Calculated properties

1. cubic GaIrFe2 (F-43m, cubic), transition: Curie: r2SCAN linear response, Monte Carlo Curie temperature by linear response 1102 K
2. FeNi4 (I4/m), transition: Curie: r2SCAN linear response, Monte Carlo Curie temperature by linear response 1280 K [expt.: Fe0.2Ni0.8 (alloy, Fm-3m): Curie temperature 560 °C]